Computed values

Compound, Space group, Case, Functional, Remark, Electron effective mass m* [m0], experimental value
ordered Hf₀.₇₅Zr₀.₂₅O₂, "C2/m, No. 12", -3% biaxial strain in the (001) plane, GGA-PBE, doubtful, 0.73, -
ordered ZnS₀.₅Te₀.₅, "R3m, No. 160", -, GGA-PBEsol, doubtful: the gap is so narrow that the bands may be inverted, 0.11, -
ordered W₀.₅Mo₀.₅O₃, "P4cc, No. 103", "-2.25% biaxial strain in the (001) plane, other dimensions held", r2SCAN meta-GGA, doubtful, 0.31, -
Y₂S₂Se, "P3̄m1, No. 164", -, DFT-LDA, -, 0.89, -
RuO₄, "C2/c, No. 15", -0.8% uniaxial strain along [001], rev-vdW-DF2, -, 2.41, -
Zn2Cd4SeTe5, Pmm2, -, revPBE, -, 0.08, -
Hf2TiS5Se, -, "sheet, on the lattice of Hf2ZrS5Se", GGA-PBE, -, 0.59, -
AlGa₂LuSe₆, "R3, No. 146", -, DFT-LDA, -, 0.08, -
Ta₂Y₂BaO₉, "I4/mmm, No. 139", at 4 GPa, vdW-DF-cx, -, 0.41, -
GeSi2, P3m1, +2% uniaxial strain along [0001], PW91, -, 0.29, -
LuLiCs₂Cl₆, "R3̄m, No. 166", -, r2SCAN meta-GGA, -, 1.43, -
Al₂GaN₃, "Cm, No. 8", "-3.6% uniaxial strain along [100], other dimensions held", GLLB-SC, -, 0.29, -
ordered In₀.₅Al₀.₅Sb, "P3m1, No. 156", -1.5% biaxial strain in the (0001) plane, WC, doubtful, 0.04, -
VGaC₂, "R3m, No. 160", -, GGA-PBEsol, doubtful: the result may have an error that comes from the set-up or the analysis, 0.63, -
ScInO₃, "R3̄c, No. 167", -, r2SCAN meta-GGA, -, 0.37, -
CrSBr, "Pmmn, No. 59", -, r2SCAN meta-GGA, doubtful, 0.65, -
Al₃GaMg₂O₈, "Cm, No. 8", -0.75% uniaxial strain along [010], GGA-PBEsol, -, 0.33, -
CdS, "P6₃mc, No. 186", -, GGA-PBEsol, -, 0.11, "CdS (wurtzite, P63mc): electron mass = 0.204 m_e (300 K)"
ZnPbF₄, "Cmc2₁, No. 36", -, GGA-PBEsol, -, 0.88, -
ordered Ge₀.₂₅Si₀.₇₅O₂, "C2/m, No. 12", -1% uniaxial strain along [001], GGA-PBE, -, 0.43, -
ZrHfCaSrO₆, "F4̄3m, No. 216", at 3 GPa, r2SCAN meta-GGA, -, 0.51, -
HfZrO4, P21/m, +2% biaxial strain in the (001) plane, GGA-PBEsol, -, 0.87, -
Cd₂PbTe₃, "Imm2, No. 44", -, GGA-PBEsol, -, 0.25, -
antifluorite Li₂O, -, -, PBE+D3(BJ), -, 0.51, -
TiSnBa₂O₆, "P4mm, No. 99", +1.5% shear strain between [001] and [100], GGA-PBEsol, -, 0.51, -
ordered Cd₀.₅Zn₀.₅S, "P3m1, No. 156", -, GGA-PBEsol, -, 0.14, -
GeO₂, "Ima2, No. 46", -, GLLB-SC, -, 0.58, -
Ti₂SrBaO₆, "P4/mmm, No. 123", -, GGA-PBE, -, 0.59, -
Al₂BiLaO₆, "P4/nbm, No. 125", -, GGA-PBEsol, -, 0.58, -
HgCd3S2Se2, Pmm2, -, PBEsol+D3(BJ), -, 0.05, -
SnGe₃Si₂N₈, "Pm, No. 6", +2.25% shear strain between [001] and [010], GGA-PBEsol, -, 0.31, -
InAlGa₂O₆, "R3, No. 146", -, GGA-PBE, -, 0.23, -